First-principles data

Q: What does rev-vdW-DF2 give for the reaction MoH* → Mo* + H* on Si-terminated tetragonal MoSi2(112) (remark: the barrier may be too low, as DFT didn't follow the whole path)?
A: The Mo-H distance in the transition state (breaking bond) is 2.37 Å, the magnitude of the transition state's imaginary frequency (rigid slab) is 377 cm-1, the net Bader charge on the adsorbate in the transition state is -0.25 e and the zero-point correction to the forward barrier is -0.05 eV.